Computed values

formula & space group & system & theory & remark & result \\
\hline
non-crystalline InGaZnO$_4$ formed by cooling at 270 kelvin per picosecond & - & Zn atom (bonded to 4 O; 3.79 Å from the defect) at an O vacancy (charge 0; the missing O was bonded to 2 In and 1 Ga; nearest metals In at 1.7 Å, In at 1.8 Å, Ga at 2.4 Å, Ga at 3.5 Å and In at 3.7 Å) & HSE06 on r2SCAN geometries & such values missed their lab check; a learned potential made the glass; includes a lasting rearrangement of the glass & ⁶⁷Zn quadrupole coupling C_Q (eQV_zz/h) 20.9 MHz \\
β-silicon nitride & P6$_3$/m & H-Ti pair ($\mathrm{H_{i}}$–$\mathrm{Ti_{Si}}$), charge +1, C1 symmetry, local vibrational mode: the highest of 4, mainly a stretch of N-H & RPBE at r2SCAN's lattice & rough, as the stretch pulls hard on its neighbours & harm. freq. 2445 1/cm \\
amorphous In-Ga-Zn-O (In:Ga:Zn = 1:1:2) & - & Zn atom (bonded to 5 O at 1.93 to 2.15 Å), pristine, quenched model 6 & HSE06 on r2SCAN geometries & such values missed their lab check; a learned potential made the glass & ⁶⁷Zn quadrupole coupling C_Q (eQV_zz/h) -10.7 MHz \\
O dangling bond (backed by one Si) with added H near the interface of SiO2 on Si(110) & - & 5.8 Å into the a-SiO$_2$ from interface 1 & HSE06 hybrid DFT & one site in one model & total spin magnetic moment (q = 0) 0.00 μ_B \\
hydroxylated (-111) surface of monoclinic HfO$_2$ with 2.3 terminal OH/nm² and 2.3 bridging OH/nm² & - & band of the Hf-Cl stretch of Cl bonded to two Hf (one mode per cell) at the reacting site after the step O-H* + O-HfCl3* → (O)2HfCl2* + HCl (earlier: HfCl4 binds at O-H and loses Cl as HCl), cell covering 1.3 square nanometres & r2SCAN+rVV10 & such values missed their lab check in r2SCAN+rVV10; the product may have lower forms & harm. freq. 350 1/cm; harmonic wavenumber with deuterium substituted for hydrogen 350 1/cm \\
4-layer WSe$_2$ with AbA CaC BcB CbC stacking & - & stacking order: bottom → top, anions: uppercase & DFT-LDA & not checked against measurements & mean on-site electrostatic potential of layer 2 with respect to that of layer 1 (layers labeled from the bottom) 77.6 mV; mean on-site electrostatic potential of layer 3 with respect to that of layer 2 (layers labeled from the bottom) 64.4 mV; mean on-site electrostatic potential of layer 4 with respect to that of layer 3 (layers labeled from the bottom) -12.2 mV \\
Cl-substituted IrSi(011) (Si-terminated, one Si → Cl, site depth 1.5 Å) & - & b < a < c setting & BEEF-vdW on rescaled rev-vdW-DF2 geometries & the same calculation in rev-vdW-DF2 missed its lab check on pure metals; metastable, as the impurity lies over 1 eV lower away from the site & substitution energy ΔE$_{sub}$ (Cl source: HCl gas minus 0.5 H$_2$, Si sink: solid Si) 4.21 eV \\
W_5 cluster on the clean α-MoO$_3$(010) surface & - & unreacted adsorbed state & rev-vdW-DF2 & the same calculation in r2SCAN+rVV10 missed its lab check; may include a change of the surface itself; an atom lies within the surface; a much lower form may have been missed; rests on an intact structure that is metastable against reacting with the surface; the program warned about an electronic state & energy of the heaped or upright form less the flat-lying form -1.77 eV \\
B3-type Al$_{0.67}$Sc$_{0.33}$N with La at 8.33% cation-site occupancy & - & zero pressure, one Al$_{28}$Sc$_{16}$La$_4$N$_{48}$ SQS & HSE06 on r2SCAN+rVV10 geometries & not checked against measurements & valence band edge relative to the wurtzite VBM, with levels aligned at the anions -0.01 eV; LUMO level relative to the wurtzite phase's LUMO, aligned at the anions -0.37 eV \\
organosilicate glass (SiCOH) with CH2 as a quarter of its bridges (modelled as Si32C16O48H32) & - & reaction Si-O + NH3 → Si-NH2 + H-O of one molecule with one Si-O bond, at one 1.62 Å bond picked as typical, with the attacked Si bonded to 4 O, and the leaving O to 2 Si at an angle of 144° to the bond, before the molecule comes & r2SCAN+rVV10 & the glass is a bond-switching model & QTAIM charge of the attacked Si center 3.27 e; atoms-in-molecules (AIM) net charge of the leaving oxygen -1.64 e \\
a-In$_2$O$_3$ & - & In atom (bonded to 5 O; 4.00 Å from the defect) at an O vacancy (charge +2; the missing O was bonded to 3 In; nearest metals In at 2.5 Å, In at 2.9 Å, In at 3.2 Å, In at 3.6 Å and In at 3.8 Å) & HSE06 on r2SCAN geometries & such values missed their lab check, which had only other elements; a learned potential made the glass; includes a lasting rearrangement of the glass; the sign means little, as η is near 1 & nuclear quadrupole interaction constant C_Q(¹¹⁵In) 159 MHz \\
a-SiO$_2$ (4.1 OH/nm²) & - & N atom (in C4H12N2Zr; bonded to 2 C and Zr; one of 2 alike) of the adsorbed product of the step O-H* + O-Zr(NMe2)3* → (O)2Zr(NMe2)2* + HNMe2 (earlier: Zr(NMe2)4 binds at O-H and loses NMe2 as HNMe2), at a coverage of 0.69/nm² & r2SCAN on r2SCAN+rVV10 geometries & one small patch, and a learned potential made the glass; the surface is metastable, as it has a lower form; the product may have lower forms & atoms-in-molecules (AIM) charge on N in the ground state -1.29 e; Bader charge on N in the core-hole state, including the charge of the hole -1.20 e; increase in the adsorbate's Bader electron population with the core hole (an overestimate of the charge transfer) 0.15; peak-to-peak variation of the initial-state nitrogen 1s shift among like atoms 0.23 eV \\
stack of SiO2 on 3C-SiC(001) & - & heterointerface 2 & r2SCAN meta-GGA & one small model of the interface; the same calculation in HSE06 missed its lab check & valence band offset (VBM of 3C-SiC less that of amorphous SiO2) 1.69 eV; conduction band offset (CBM of amorphous SiO2 less that of 3C-SiC) 2.95 eV \\
gaseous Mo(NtBu)2(OEt)2 & - & - & PBE0-D3(BJ) & - & dipole moment μ 2.14 D; HOMO eigenvalue -6.45 eV; theoretical ε$_{LUMO}$ − ε$_{HOMO}$ 5.71 eV; zero-point correction 1034.6 kJ mol⁻¹; standard entropy S° at 298 K 666 J/(mol K); strongest IR band position (harmonic) 1139 1/cm \\
O-vacancy defect in an a-In-Ga-O film composition of In:Ga = 1:2 (atomic) & - & O coordination 2 In + 1 Ga, mean of 6 sites, Fermi level at E$_C$, versus ½O$_2$ & HSE06 hybrid DFT & a learned potential made the glass; not checked against measurements; some of its traps are shallow in r2SCAN, and may ionise in a larger cell & ΔE$_f$ (charge 0) 3.40 eV \\
tungsten carbide (WC) & P-6m2 & Cu-on-W substitution ($\mathrm{Cu_{W}}$) & optB86b-vdW on r2SCAN geometries & not checked against measurements & solution energy of Cu relative to bulk Cu and bulk W 4.60 eV \\
reaction Cu(dmap)2* → Cu(CH3N(CH3)CH2CH(CH2)O)(dmap)* + H* on Al-terminated θ-CuAl2(001) precovered with 1.6 dmap per nm² & - & 1.83 nm² cell, dmap: 1-dimethylamino-2-propoxide & r2SCAN+rVV10//rev-vdW-DF2 & the same calculation in rev-vdW-DF2 missed its lab check on clean surfaces' barriers; the surface itself rearranges; the layer rearranges into a higher form than its reference, and a lower one may exist; a lower path, on which other bonds change too, may exist & transition-state energy relative to the gas-phase reactant -1.02 eV \\
hydroxylated m-ZrO$_2$(-111) with 4.5 bridging OH/nm² & - & reaction Hf(NO3)4 → Hf(NO3)3* + NO3*, cell footprint 1.33 nm² & optB88-vdW//r2SCAN+rVV10 & r2SCAN+rVV10 missed its lab check on barriers; a higher saddle may lie on the way; includes a rearrangement of the surface; the adsorbed molecule has a nearly broken bond & activation barrier relative to the adsorbed state 0.77 eV \\
Si$_3$N$_4$/GaN structure with polar interfaces & - & N atom (bonded to 3 Si at 1.69 to 2.14 Å; 2.7 Å from the defect's centre; 3.4 Å into the amorphous Si3N4 from the interface at the Ga face (0001) of GaN) at an N vacancy (charge -1; 3.7 Å into the amorphous Si3N4 from the interface at the Ga face (0001) of GaN) in a stack & r2SCAN ΔSCF on HSE06 geometries & atoms' shifts narrowly missed their lab check; one small model of the interface; includes a wider rearrangement of the stack; atoms move off their sites; not converged with the cell's size & ΔE$_B$(N 1s) relative to the same atom in the defect-free system -1.52 eV \\
gas-phase electron-impact dissociative ionization W(O)H + e⁻ → H⁺ + WO + 2e⁻ & - & - & CCSD(T)//ωB97X-D3(BJ) & not checked against measurements; some of this molecule's thresholds have a large triples correction; a ground state's spin is unsure & thermochemical threshold at 0 K 16.18 eV \\
the gas-phase dissociative electron attachment e⁻ + RuF(CO)3 → Ru(CO)3⁻ + F & - & - & PBE0-D3(BJ)//ωB97X-D3(BJ) & not checked against measurements & thermochemical threshold at 0 K 2.32 eV \\
bare Cu(111) & - & H2 adsorbed on a full inhibitor layer of acetic acid (bound by AcOH → C2H3O2* + ½ H2; 6.7 per nm²), 1.48 nm² cell & r2SCAN+rVV10 & - & change in the cell's dipole moment on adsorption (positive if its positive end points outward) -0.05 e Å; adsorption-induced work function change 0.07 eV; zero-point energy correction to the adsorption energy 0.10 eV; harmonic ΔS of adsorption at 250 °C and 1 bar -97 J/(mol K) \\
Pca2₁ Hf$_{0.5}$Zr$_{0.5}$O$_2$ with 6.25% Ti on the cation sites & - & (001) film, in-plane biaxial strain -1%, a single quasi-random Hf$_{15}$Zr$_{15}$Ti$_2$O$_{64}$ configuration & r2SCAN meta-GGA & not checked against measurements & a-axis length 5.212 Å; unit-cell edge b 4.980 Å; unit-cell edge c 5.093 Å \\
alpha-aluminum oxide & R-3c & Si-on-Al substitution ($\mathrm{Si_{Al}}$), charge -1, atom: O with 1 Si at 1.72 Å and 3 Al at 1.94 to 2.06 Å, 1.7 Å from the defect & r2SCAN meta-GGA & - & QTAIM atomic charge of O in the ground state -1.69 e; change in O Bader charge relative to the perfect crystal -0.02 e \\